First-principles data

According to r²SCAN+rVV10 shifted to the HSE06 gap, AuCsI2Cl (I4/mmm, tetragonal) has a direct absorption at 589 nm of 35 per μm. At the r²SCAN with HSE06 band edges level, a tungsten-on-yttrium antisite defect in yttrium tungsten oxide (Y6WO12) (R-3, rhombohedral) shows a transition level above valence band (+3/+2) of 3.37 eV, a transition level below conduction band (+3/+2) of 1.16 eV, a transition level above valence band (+2/+1) of 3.48 eV, a transition level below conduction band (+2/+1) of 1.05 eV, a transition level above valence band (+1/0) of 3.92 eV and a transition level below conduction band (+1/0) of 0.61 eV. At the r2SCAN level, recoil-free γ-ray resonance absorption by gold-197 in Sc-Fe-Au compound Sc5Fe2Au (I4/mcm, tetragonal) shows a quadrupole splitting (Au) of 0.42 mm/s, a field gradient Vzz (Au) of 3.97 ×10²¹ V/m² and a field gradient's asymmetry (Au) of 0.00. At the r²SCAN shifted to the HSE06 gap level, CsTeF6 (R-3m) shows a refractive index at 589 nm (across c) of 1.43 and a refractive index at 589 nm (along c) of 1.49. At the r²SCAN + SOC level, Zn2MnBr6 (Ibam) shows an orbital moments (spins along c, Mn) of 0.017 μB and an orbital moments (spins along a, Mn) of 0.010 μB. At the HSE06 + SOC level, electrons in TlHgAsS3 (Cmce) shows a Seebeck coefficient at 300 K (doping 1e+21 per cm³) of -66 μV/K. At the r2SCAN level, potassium magnesium carbonate (K2Mg(CO3)2) (R-3m, rhombohedral) (temp. 300 K) shows a four phonon percent of heat carrying phonons scattering of 13 and a tunnelling percent of conductivity of 10. According to r²SCAN+U, strontium vanadium oxide (SrV6O11) (P21/m, monoclinic) has a magnetisation of 0.37 T.